DFT results

Compound; Space group; Case; Theory; Remark; Result
Ag1 Cs4 Cu3 O4; No. 42; -; HSE06; -; V/N 25.7 A^3/atom
Mn3 Rh1 Ti4; No. 47; Re(Mn) (site 1 of 2), 1 in 12; r2SCAN+rVV10; doubtful; "density of states within about 0.4 eV of the Fermi energy 0.672 states/eV per atom; electron spin polarization in an energy window around E_F -63.02 %; total spin moment per cell 6.019 μ_B; maximum local spin moment 1.845 μ_B"
V2MoMn; F-43m; -; r²SCAN; -; "length of lattice vector a 5.923 Å; mass density 8.079 g/cm^3; average nearest-neighbor distance 2.565 Å; separation of the closest pair of atoms 2.565 Å"
(110) Cu2 O3 surface; No. 43; 14.9 Å film; r2SCAN+rVV10; -; electron affinity χ 7.19 eV
Bi2 Cs1 F7; -; (100)-oriented film, about 7 Å thick (on the ordered crystal's own axes), with H for the outermost F; r²SCAN; -; electron affinity χ 2.73 eV
(110) Co4 Fe1 Ir1 surface; No. 47; 4.1 Å film; HSEsol; not the ground state; "density of states within about 0.2 eV of the Fermi energy 0.295 states/eV per atom; electron spin polarization in an energy window around E_F -41.73 %; maximum local spin moment 3.293 μ_B"
(11-20) ordered In0.5Al0.5P0.5Sb0.5 surface; No. 156; 6.4 Å film; r²SCAN; -; specific surface energy 0.61 J m-2
In6Ga2TeSe7; -; Cd substituting for In (site 3 of 6) in a sheet, 1 in 12; r2SCAN+D3(BJ); -; "calculated max. energy gap near E_F 1.318 eV; calculated gap between the highest occupied and lowest unoccupied levels 0.342 eV"
Cd1 Cu2 Sn1 Te4; No. 121; -; PBEsol; doubtful; calculated max. energy gap near E_F 0.366 eV
B2 Co2 O5; No. 2; N(O) (site 5 of 5), 1 in 20; r²SCAN; -; "total spin moment per cell 25 μ_B; maximum local spin moment 2.740 μ_B"
Ti6Ir7Al16; Fm-3m; neutral Ti vacancy, 29-atom cell; HISS+SOC; -; density of states within about 0.4 eV of the Fermi energy 0.321 states/eV per atom
Co5Ni3; Cmmm; Pt substituting for Co (site 1 of 3), 1 in 20; r²SCAN; -; "density of states within about 0.4 eV of the Fermi energy 0.853 states/eV per atom; electron spin polarization in an energy window around E_F -68.73 %; total spin moment per cell 44.16 μ_B; maximum local spin moment 1.996 μ_B"
Cd2 Hg1 Se2 Te1; No. 8; P(Se) (next to 2 Cd and 2 Hg), 1 in 12; HSE06; doubtful: a missing or small moment may come from starting with too little spin, or none; energy of substitution 2.11 eV
Au1 H1 S1; No. 39; two-dimensional crystal, 2 layers; LDA; -; calculated min. direct gap 1.999 eV
Nb5S2; P-1; neutral S-on-Nb antisite (13-fold site), 28-atom cell; HISS; -; density of states within about 0.4 eV of the Fermi energy 0.492 states/eV per atom
(10-11) Cu2 Ni3 surface; No. 166; 4.3 Å film; optB88-vdW; doubtful: it includes the strain energy of another functional's geometry; specific surface energy 2.43 J m-2